{"compound": "La substituting for Ni in amorphous Ni50Zr50", "system": "averaged over sites", "method": "r²SCAN", "remark": "this method missed its lab check; a learned potential made the glass; only 1 site gave a value; sites were chosen for an easy hop of the host's atom", "Q − Q_self for the vacancy hop, with Ni as the self-diffusing atom (barrier difference less binding) [eV]": -0.64}